DFT results

At the PBEsol+D3(BJ) level, a (11-20)-oriented AgBiPI surface in R3m, rhombohedral (film thickness 8.1 Å) (remark: doubtful: it includes the strain energy of another functional's geometry) shows a specific surface energy of 0.68 J/m^2.
At the LDA level, a (001)-oriented GeSiN2O surface in P21, monoclinic (film thickness 19.2 Å) (remark: doubtful: it includes the strain energy of another functional's geometry) shows a specific surface energy of 1.71 J/m^2.
At the SevenNet-l3i5 (machine-learned potential) level, a (010)-oriented m-ZrO2 surface (film thickness 10.5 Å) shows a specific surface energy of 2.02 J/m^2. As measured, ZrO2 (monoclinic, P21/c) has a mean surface energy of 3.4 J/m² (surface enthalpy, anhydrous surface, averaged over facets, calorimetry on nanoparticles).
According to GGA-PBE, a (100)-oriented orthorhombic TiNiSi surface in Pnma, orthorhombic (film thickness 12.3 Å) has a specific surface energy of 2.66 J/m^2.
At the PET-OMat-S (machine-learned potential) level, a (110)-oriented Nb2Cr2CN surface in P4mm, tetragonal (film thickness 8.6 Å) shows a specific surface energy of 1.56 J/m^2.
At the SCAN level, a (100)-oriented LiAgF2 surface in Pmn21, orthorhombic (film thickness 9.4 Å) (remark: doubtful: it includes the strain energy of another functional's geometry) shows a specific surface energy of 0.42 J/m^2.
At the rigid-ion Morse (force field) level, the (100) surface of Sr2ZrSnO6 in I4/m (11.6 Å film) shows a specific surface energy of 1.77 J/m^2.
According to MACE-MPA-0 (machine-learned potential), a (100)-oriented In2AlSb3 surface in I-4m2, tetragonal (film thickness 9.2 Å) has a specific surface energy of 0.42 J/m^2.
At the SevenNet-0 (machine-learned potential) level, the (100) surface of VWN2 in Imm2 (4.2 Å film) shows a specific surface energy of 2.04 J/m^2.
According to GGA-PBEsol, a (10-10)-oriented α-BeO surface (film thickness 11.7 Å) has a specific surface energy of 1.53 J/m^2.
According to RPBE, a (101)-oriented Zr2Si surface in I4/mcm, tetragonal (film thickness 10.3 Å) (remark: doubtful: it includes the strain energy of another functional's geometry) has a specific surface energy of 1.92 J/m^2.
According to GGA-PBE, a (110)-oriented Pb2OFCl surface in Cmme, orthorhombic (film thickness 5.3 Å) has a specific surface energy of 0.28 J/m^2.
At the GGA-PBEsol level, a (010)-oriented AuAl surface in P21/m, monoclinic (film thickness 8.7 Å) (remark: doubtful: it includes the strain energy of another functional's geometry) shows a specific surface energy of 1.21 J/m^2.
According to MACE-MPA-0 (machine-learned potential), a (11-20)-oriented Sn3SSeTe surface in P3m1, trigonal (film thickness 6.4 Å) has a specific surface energy of 0.33 J/m^2.
According to GGA-PBEsol, the (110) surface of Sc3Ga2N5 in I4/mmm (6.6 Å film) has a specific surface energy of 1.11 J/m^2.
At the PET-OMat-S (machine-learned potential) level, a (010)-oriented TaWMo surface in Fmm2, orthorhombic (film thickness 9.2 Å) shows a specific surface energy of 2.80 J/m^2.